Calculated properties

interstitial oxygen in amorphous indium zinc oxide (In:Zn = 1:3), at a site where it rests at charge 0 as a peroxide ion, with O bonded to Zn at 1.94 Å, In at 2.17 Å, and O bonded to Zn at 1.98 Å, In at 2.24 Å, In at 2.63 Å, Fermi level at the conduction band minimum, against ½O2 | HSE06 (relaxed in HSE06) (remark: a learned potential made the glass; not checked against measurements, and a related check on crystals missed; one site in one model; includes a lasting rearrangement of the glass) | formation energy (charge -2): -0.35 eV